{"compound": "FeSbTe", "space_group": "P2_1/c", "method": "strained cells' levels (r2SCAN, without spin-orbit coupling)", "electrons' deformation potential [eV]": 2.2}